Simulation summary

We ran r²SCAN on intermetallic Y2Fe12Co5 (R-3m) and found that its net magnetic moment μ is 2.1 μ_B/atom.

We ran HSE on Dy5Rh2O12 (C2/m) (remark: 4f moments left out) and found that its maximum absolute site-projected moment within Rh spheres is 0.74 μB and its maximum absolute site-projected moment within O spheres is 0.28 μB.

We ran r²SCAN on potassium nickel chromium selenide (K2NiCr2Se6) (C2/m) and found that its electron effective mass along [010] is 2.9 m_0, its effective mass of conduction electrons along a direction inclined 8° to the reciprocal lattice vector a* is 3.2 m_0 and its electron effective mass me* at 8° from c is 5.4 m_0.

We ran r²SCAN on zinc titanium nitride (ZnTi3N2) (P63/mmc) and found that its average Zn Bader charge is -0.95 e, its average Ti Bader charge is 1.56 e and its average N Bader charge is -1.87 e.